Calculated properties

- clean GaN:Al (10-10) (one Al on the closest like outermost-layer site not bonded to the site of interest), reaction NH3(g) → NH2* + H* (dissociative adsorption; NH2 goes to the Ga atom and H to the N atom) at two bonded surface atoms (bare Ga and bare N), 1.32 nm² cell: ωB97M-V//r2SCAN+rVV10 (remark: r2SCAN+rVV10 missed its lab check on barriers; a higher saddle may lie on the way; the adsorbed state is at another site) activation barrier (from the adsorbed state) 1.26 eV